DFT results

C₄H₁₀Se (No. 4) | optB88-vdW | directional harmonic mean hole mass ⟨1/mh*⟩⁻¹ 4.973 m₀
NbK₃Se₂Te₂ (No. 42) | DFT-PBEsol | directional harmonic mean hole mass ⟨1/mh*⟩⁻¹ 0.705 m₀